First-principles data

A substitutional Ag impurity at the Si site in alpha-quartz SiO2 (q = 0, S = 1/2, approximately C2 symmetry) was studied in PBEsol on HSE06 geometries (remark: HSE06, which gave the structure, may spread the hole too far), where its net spin on all the Ag atoms equals 0.23 electrons, its net spin on all the O atoms equals 0.76 electrons and its net spin on all the Si atoms equals 0.01 electrons.
the gas-phase reaction VO(NH2)3 → VO(NH2)2 + NH2 was studied in ωB97M-V//PBE0-D3(BJ) (remark: not checked against measurements), where its bond dissociation enthalpy at 298 K equals 286.8 kJ/mol, its Gibbs energy of reaction at 298 K and 1 bar equals 238 kJ/mol, its Gibbs energy of reaction at 500 K and 1 bar equals 205 kJ/mol and its Gibbs energy of reaction at 700 K and 1 bar equals 173 kJ/mol.
An O atom (bonded to 2 Ga and 2 Zn; 3.44 Å from the defect) at an O vacancy holding one H (charge -1; as H on metal; the missing O was bonded to 3 Ga; nearest metals Ga at 1.3 Å, Ga at 2.0 Å, Ga at 2.4 Å, Ga at 3.0 Å and Ga at 3.5 Å) in amorphous gallium-zinc oxide (5:1 Ga:Zn) was studied in LAK on r2SCAN geometries (remark: such values missed their lab check; a learned potential made the glass; metals trap two of the electrons, and in HSE06 such forms are almost never as stable as charge +1), where its quadrupole coupling C_Q of ¹⁷O equals -3.31 MHz.
A substitutional Ni impurity at the Hf site in baddeleyite-type HfO2 (net magnetization 2 μB (q = -2), 1 μB (q = -3)) was studied in r²SCAN (remark: the host also self-traps holes; such energies were too low in their lab check), where its vertical emission energy if radiative (hole capture at charge -3) equals 2.86 eV.
Within HSE06 on r2SCAN geometries, a metal with a share of the trapped electrons at interstitial H (charge -1; with two electrons trapped on metals) in amorphous indium-gallium oxide (3:1 In:Ga) (remark: such values missed their lab check, which had only other elements; a learned potential made the glass; most sites may ionize in a larger cell; some sites aren't minima in HSE06; some sites include a lasting rearrangement of the glass; most sites are probably less stable than at charge +1) is found to have a size of the quadrupole coupling C_Q of ¹¹⁵In (mean over 25 sites where that is In) of 266 MHz, a size of the quadrupole coupling C_Q of ¹¹⁵In (lowest of 25 sites where that is In) of 64 MHz, a size of the quadrupole coupling C_Q of ¹¹⁵In (highest of 25 sites where that is In) of 548 MHz, a scatter (1σ) of the size of the quadrupole coupling C_Q of ¹¹⁵In (over 25 sites where that is In) of 113 MHz, a size of the quadrupole coupling C_Q of ¹¹⁵In (mean over the 5 sites where it's bonded to 3 O) of 359 MHz and a size of the quadrupole coupling C_Q of ¹¹⁵In (mean over the 13 sites where it's bonded to 4 O) of 264 MHz.
*CHCHCHCO + *O → *CCHCHCO + *OH on Rh(111) was studied in harmonic transition-state theory on r2SCAN+rVV10//rev-vdW-DF2 (remark: the same calculation in rev-vdW-DF2 missed its lab check on barriers; the slab's lower magnetic state isn't used), where its log10 of the forward rate constant in s⁻¹ (200 °C, per site at unit coverages) equals 0.0, its log10 of the forward rate constant in s⁻¹ (300 °C, per site at unit coverages) equals 2.4, its log10 of the forward rate constant in s⁻¹ (400 °C, per site at unit coverages) equals 4.0 and its log10 of the backward rate constant in s⁻¹ (300 °C, per site at unit coverages) equals 1.4.
the reaction NH2NH* → NH2N* + H* on Hf/N-terminated HfN(100) was studied in RPBE//rev-vdW-DF2 (remark: not checked against measurements; the program warned about an electronic state), where its reaction energy (each species adsorbed separately) equals 0.57 eV.
Within HSE06, an O vacancy with added H near the interface of amorphous HfO2 on amorphous InGaZn4O7 (0.6 Å into the amorphous InGaZn4O7 from interface 1) (remark: one site in one model; the passivant doesn't stay bonded at the defect; its depth differs with its charge) is found to have a net spin moment (charge state +3) of 0.00 μB, a length of the H atom's shortest bond, to O (charge state +3) of 0.973 Å and an intrinsic atomic orbital (IAO) charge of the H atom (charge state +3) of 0.38 e.
The reaction N-H* + RuO4 → N-RuO3(OH)* on a-Si2N2O with NH2, OH and NH surface densities of 1.7, 3.4 and 3.4 nm⁻² (1.18 nm² supercell) was studied in rev-vdW-DF2//r2SCAN+rVV10 (remark: not checked against measurements; its edge-sharing tetrahedra may be unusually reactive; one patch of a glass that a learned potential made; the slab has a lower form), where its reaction energy (from the separated reactants to the adsorbed products) equals 0.38 eV.
The complex formed by the F interstitial and the O interstitial in 4H-SiC (4H polytype, charge +1, Cs symmetry, local vibrational mode: the only one, mainly a stretch of C-O) was studied in PBEsol at r2SCAN's lattice, where its harmonic wavenumber equals 1155 cm-1.
A substitutional Cd impurity at the In site in rhombohedral ZnInGaO4 (space group R3m, No. 160) was studied in DD-RSH-CAM (remark: this method missed its lab check), where its highest stable charge equals 1 e and its lowest stable charge equals -1 e.
gaseous AlI3 in the saturated vapor over solid Al2I6 (molecular solid crystallizing in P21/c, primitive cell containing 2 formula units) was studied in rev-vdW-DF2 (remark: this method missed its lab check on differences between like compounds; melting and decomposition are ignored; a very soft mode may overstate the entropy and pressure; this functional's sublimation energies depend on the pseudopotentials), where its mole fraction (at the temperature where the vapor pressure is 1 Torr) equals 0.20.